Simulation summary

amorphous InGaZnO₄ with a low mass density of 5.53 g cm⁻³, O atom (bonded to 3 In at 2.04 to 2.13 Å), pristine, quenched model 7 by LAK on r2SCAN geometries (remark: such values missed their lab check; a learned potential made the glass) → NQCC C_Q for ¹⁷O 4.45 MHz